| Crystal | Method | Remark | Result |
|---|---|---|---|
| tetragonal CdSiAs$_2$(110) with a face-centered cubic Al(100) overlayer | r2SCAN+rVV10 | this method failed a lab check: work of separation | work of separation W$_{sep}$ 1.07 J/m² |
| R-3m SrZrN2(10-14) on Fm-3m SrS(100) | r2SCAN+rVV10 | - | work of separation W$_{sep}$ 0.534 J/m²; shortest film–substrate distance 2.77 angstrom; interface dipole potential -0.107 eV |
| Fm-3m MgO(100) on I-42d CuAlS2(110) | r2SCAN+rVV10 | - | work of separation W$_{sep}$ 0.572 J/m²; shortest film–substrate distance 1.79 angstrom; interface dipole potential -1.32 eV |
| rhombohedral Bi$_2$Te$_2$Se(0001) with a rhombohedral Ca$_2$PI(0001) overlayer | r2SCAN+rVV10 | - | work of separation W$_{sep}$ 0.152 J/m²; shortest film–substrate distance 3.97 angstrom; interface dipole potential -0.102 eV |
| cubic InP(110) with a rhombohedral AlF$_3$(10$\bar{1}$4) overlayer | r2SCAN+rVV10 | - | work of separation W$_{sep}$ 0.740 J/m²; shortest film–substrate distance 2.20 angstrom; interface dipole potential 1.88 eV |
| t-ZrO$_2$(001) with a rhombohedral NiS(02$\bar{2}$1) overlayer | r2SCAN+rVV10 | this method failed a lab check: work of separation | work of separation W$_{sep}$ 1.01 J/m² |
| orthorhombic RuSb$_2$(110) with an orthorhombic Ca$_2$Ge(100) overlayer | r2SCAN+rVV10 | - | work of separation W$_{sep}$ 1.55 J/m²; shortest film–substrate distance 2.80 angstrom; interface dipole potential -2.30 eV |
| orthorhombic Sr$_3$GeO(100) with a cubic Ca(110) overlayer | r2SCAN+rVV10 | this method failed a lab check: work of separation | work of separation W$_{sep}$ 0.929 J/m² |